First-principles data

r2SCAN+rVV10 gives the reaction MoO2Cl2 → MoO2Cl* + Cl* at a full inhibitor layer of diethyl sulfide (bound by Et2S → C2H5S* + C2H5*; 2.6 per nm²), less one molecule per cell, on Mo(110) (clean surface) (surface cell area 1.54 nm²) (remark: not checked against measurements; the reference layer relaxed to a lower form) a reaction energy (from the separated reactants to the adsorbed products) of -5.02 eV. r2SCAN+rVV10 on rescaled rev-vdW-DF2 geometries gives I substituting for one Ru atom at a depth of 3.0 Å in Ru(10$\bar{1}$0) (remark: the same calculation in rev-vdW-DF2 missed its lab check on pure metals) a substitution energy (I taken from gaseous HI minus ½ H2, Ru returned to solid Ru) of 4.15 eV and a segregation energy (from the like site 4.6 Å deep, negative if this site is favored) of 0.19 eV. r2SCAN ΔSCF predicts that an In atom (with a share of the trapped electrons; neighbours O at 2.11, 2.18 and 2.29 Å; nearest metal Zn at 2.67 Å; 4.36 Å from the defect) at interstitial H (charge -1; as a hydroxyl; nearest metals Ga at 2.3 Å, In at 2.7 Å, In at 2.7 Å, Zn at 3.1 Å and In at 3.2 Å) in amorphous InGaZnO_x (In/Ga/Zn molar ratio 3/1/2) (remark: not checked against measurements; a learned potential made the glass; metals trap two of the electrons, and in HSE06 such forms are almost never as stable as charge +1; includes a lasting rearrangement of the glass; without the cell's charged background, about 0.2 eV higher per unit of positive charge) has a core-level In 3d binding-energy shift (relative to its element's mean in the defect-free film) of -0.30 eV. ωB97M-V//r2SCAN+rVV10 gives the etch step (*O)2Si(OH)2 + H3PO4(g) → (*O)Si(OH)2(OPO(OH)2) + *OH (H3PO4 breaking the Si-O back bond; once the site has reacted with 1 H2O) on silanol-terminated alpha-cristobalite SiO$_{2}$ (101) surface, 4.9 OH nm⁻², all single silanols (1.63 nm² supercell) (remark: r2SCAN+rVV10 missed its lab check on barriers; a higher saddle may lie on the way; the saddle may be that of another motion) an activation barrier (from the adsorbed state) of 1.26 eV, a transition-state energy (relative to the separated reactants) of -0.18 eV and a reverse barrier of 0.57 eV.